Calculated properties

| Crystal | Space group | System | Method | Remark | Result | lab value |
|---|---|---|---|---|---|---|
| zincite (zinc oxide) | - | under +5.4% shear between [1-100] and [11-20] | PBEsol | - | calculated minimum direct band gap 0.660 eV | unstrained ZnO (wurtzite, P63mc): band gap 3.2 eV |
| InHBr | C2/m, no. 12 | - | PBEsol | without LO-TO splitting | ω_max(Γ) 4133 cm⁻¹ | - |
| Y2Ga2AlSb5 | R3m, no. 160 | - | PET-MAD-S 1.6 (machine-learned potential) | - | lowest optical phonon frequency at Γ (imaginary shown as negative) -40.21 cm⁻¹ | - |
| Sc4Zr2Cr2ON | I4/mmm, no. 139 | - | PBEsol | - | formation energy from the elements -0.84 eV atom⁻¹ | - |
| GdTeCl | P4/nmm, no. 129 | - | HSE03 | - | magnetic moment per atom 2.33 μ_B/atom | - |
| PdGa2 | I4/mcm, no. 140 | - | PET-MAD-S 1.6 (machine-learned potential) | - | incompressibility 103 GPa | - |
| nitrogen (N) | P6_3/mmc, no. 194 | uniaxial strain ∥ [11-20]: +1.5% | r²SCAN+rVV10 | - | ΔE vs. the undeformed cell -0.137 meV per atom; stress along the uniaxial loading direction (positive for tension) 0.084 GPa | - |
| Si3N | P6_322, no. 182 | - | PBEsol | - | volume per atom 12.1 Å^3/atom | - |